First-principles data

We ran PBEsol (partly with r²SCAN force constants) + T-matrix and Boltzmann transport on Ag_Ga in GaInO4Zn (space group R3m, rhombohedral) (ordered cell, neutral defect density 1e20 cm⁻³) (remark: the same calculation in r2SCAN missed its lab check; the real, disordered material conducts heat much less well) and found that its mean phonon-defect scattering rate from the force-constant change alone (0.5 THz) is 0.022 ns⁻¹, its mean phonon-defect scattering rate from the force-constant change alone (1 THz) is 0.33 ns⁻¹, its mean phonon-defect scattering rate from the force-constant change alone (1.5 THz) is 1.9 ns⁻¹, its mean phonon-defect scattering rate from the force-constant change alone (2 THz) is 14 ns⁻¹, its mean phonon-defect scattering rate from the force-constant change alone (3 THz) is 62 ns⁻¹ and its mean phonon-defect scattering rate from the force-constant change alone (4 THz) is 45 ns⁻¹.